Calculated properties

Compound  Space group  Case  Method  Result
BaNPt  P4₂/mmc  neutral O interstitial defect (Oᵢ), 24-site supercell  HSE06 hybrid DFT  density of states within about 0.4 eV of the Fermi level 0.264 states/eV per atom
CaPd4Ga6  P-6m2  Ni substituting for Pd (9-fold site), 1 in 12  DFT (PBEsol)  substitution energy 0.3 eV
CuIr₂Ta  P4/mmm  -  DFT-LDA  density of states within about 0.4 eV of the Fermi level 0.284 states/eV per atom
Mg3AgZn8  P3m1  -  LAK  density of states within about 0.4 eV of the Fermi level 0.223 states/eV per atom
Ca2AlSi  Amm2  (010) surface, 19.9 Å film  r2SCAN meta-GGA  computed band gap 0.0 eV
C₃Hf₂V(110) surface  I4/mmm  thickness t = 9.0 Å  SCAN+rVV10  density of states within about 0.2 eV of the Fermi level 0.282 states/eV per atom
CoPt₃  Pmmm  Ir at the Co position (Ir_Co), site fraction 1/8  DFT (PBEsol)  lattice constant a 2.713 Å; lattice constant b 3.820 Å; lattice constant c 5.475 Å; mean distance from the doped site to its 12 nearest neighbours 2.721 Å; change in volume per atom 0.625 %
rhombohedral perovskite AlBiO₃  -  Ga at the Al position (Ga_Al), site fraction 1/8  r2SCAN meta-GGA  lattice constant a 5.393 Å; lattice constant c 13.40 Å; mean distance from the doped site to its 6 nearest neighbours 1.982 Å; change in volume per atom 1.107 %
GaIn₆N₇  R3̄  -  GFN1-xTB (tight binding)  elastic constant C44 91.87 GPa; Poisson's ratio (Hill average) 0.254
AgIn4  I4/m  -  optB88-vdW  computed band gap 0.0 eV
AsIn₄PSb₂(112̄0) surface  P3m1  thickness t = 11.0 Å  optB88-vdW  electron affinity 4.3 eV
HfRuSb(110) surface  F4̄3m  thickness t = 13.2 Å  r2SCAN+SOC  surface energy 1.5 J/m2